Calculations on the (10-10) surface of sudburyite (PdSb) [P63/mmc] (10.6 Å film) with LDA yield a surface energy σ of 0.98 J/m².

With PET-OMat-S+D3(BJ) (machine-learned potential), we obtain for an orthorhombic Ti2PtNiSi2(010) slab [Pmc21] (14.5 Å thick film) a surface energy σ of 3.02 J/m².